Np(HPO3)2 [#164] was studied in r²SCAN+rVV10, where its energy separation between the spin-up and spin-down valence band maxima equals 1.62 eV and its opposite-spin conduction band edge above the CBM equals 0.41 eV.